Simulation summary

Y5InSe4 (I4/m) by r2SCAN+rVV10 -> C11 164 GPa, C12 38.1 GPa, C13 20.2 GPa, C33 189 GPa, C44 28.5 GPa, C66 46.6 GPa
ZnNiMoO9P2 (Pnma) by r2SCAN+U shifted to the HSE06 gap -> long-wavelength index of refraction 1.87, high-frequency dielectric constant ε∞ 3.50, 589 nm refractive index 1.94, zero-frequency electronic birefringence Δn(0) 0.044, 589 nm birefringence 0.041, direct absorption edge (α = 1 μm⁻¹) 2.41 eV
calcium yttrium rhodium germanide (CaYRh4Ge4) (P4/mmm) by r2SCAN meta-GGA -> electric field gradient (EFG) Vzz at calcium nuclei -1.82 ×10²¹ V/m², asymmetry parameter η of the Ca EFG tensor 0.00, Ca quadrupolar coupling magnitude 1.80 MHz, max. NQR freq. (Ca) 0.385 MHz, electric field gradient (EFG) Vzz at yttrium nuclei -3.94 ×10²¹ V/m², asymmetry parameter η of the Y EFG tensor 0.00
NaCrZr2F11 (C2/m) by r2SCAN+U -> Cr quadrupolar coupling magnitude 41.9 MHz, max. NQR freq. (Cr) 20.9 MHz, electric field gradient (EFG) Vzz at zirconium nuclei 7.29 ×10²¹ V/m², asymmetry parameter η of the Zr EFG tensor 0.07, Zr quadrupolar coupling magnitude 31.0 MHz, max. NQR freq. (Zr) 9.30 MHz